{"compound": "YZnSn2", "space_group": "P4/nmm, No. 129", "method": "r²SCAN", "11 component of the elastic stiffness tensor in Voigt notation [GPa]": 118, "12 component of the elastic stiffness tensor in Voigt notation [GPa]": 52.6, "13 component of the elastic stiffness tensor in Voigt notation [GPa]": 44.8, "33 component of the elastic stiffness tensor in Voigt notation [GPa]": 90.1, "44 component of the elastic stiffness tensor in Voigt notation [GPa]": 31.4, "66 component of the elastic stiffness tensor in Voigt notation [GPa]": 54.0}
{"compound": "CoMnV4O12", "space_group": "P1", "method": "r2SCAN+U", "45 component of the elastic stiffness tensor in Voigt notation [GPa]": -2.3, "46 component of the elastic stiffness tensor in Voigt notation [GPa]": -3.2, "56 component of the elastic stiffness tensor in Voigt notation [GPa]": 0.6}
{"compound": "C12H14N2O10U", "space_group": "P-1, No. 2", "method": "r2SCAN+rVV10", "11 component of the elastic stiffness tensor in Voigt notation [GPa]": 23.1, "12 component of the elastic stiffness tensor in Voigt notation [GPa]": 8.0, "13 component of the elastic stiffness tensor in Voigt notation [GPa]": 10.0, "22 component of the elastic stiffness tensor in Voigt notation [GPa]": 20.1, "23 component of the elastic stiffness tensor in Voigt notation [GPa]": 8.3, "33 component of the elastic stiffness tensor in Voigt notation [GPa]": 22.8}
{"compound": "Hf4C2Bi", "space_group": "R-3m", "method": "r²SCAN", "11 component of the elastic stiffness tensor in Voigt notation [GPa]": 258, "12 component of the elastic stiffness tensor in Voigt notation [GPa]": 89.8, "13 component of the elastic stiffness tensor in Voigt notation [GPa]": 77.2, "33 component of the elastic stiffness tensor in Voigt notation [GPa]": 232, "44 component of the elastic stiffness tensor in Voigt notation [GPa]": 39.5, "14 component of the elastic stiffness tensor in Voigt notation [GPa]": 19.5}